Simulation summary

monoclinic HfO<sub>2</sub>(001) film on an amorphous SiO<sub>2</sub> substrate, O atom (bonded to 4 Hf at 2.08 to 2.20 Å; 2.7 Å from the defect's centre; 5.2 Å into the monoclinic HfO2 from the interface) at an O vacancy (charge -2; 5.9 Å into the monoclinic HfO2 from the interface) in a stack by hybrid DFT (HSE06) (remark: one small model of the interface) → intrinsic-atomic-orbital (IAO) charge of O (ground state) -0.71 e
amorphous SiO<sub>2</sub> on an amorphous InGaZnO<sub>4</sub> substrate (structural model 2), O atom (bonded to 1 H at 0.97 Å, 1 Si at 1.70 Å and 1 In at 2.23 Å; bonded to the added H; 0.6 Å into the amorphous SiO2 from the interface) at N on O's site with added H (charge +6; 0.2 Å into the amorphous InGaZnO4 from the interface) in a stack by hybrid DFT (HSE06) (remark: one small model of the interface; includes a wider rearrangement of the stack; an unsure alignment) → intrinsic-atomic-orbital (IAO) charge of O (ground state) -0.77 e